Simulation summary

Compound & Symmetry & Theory & Calculated E_g^G₀W₀ [eV] \\
\hline
HfN6Re2 & C2/c & G₀W₀@r²SCAN & 1.87 \\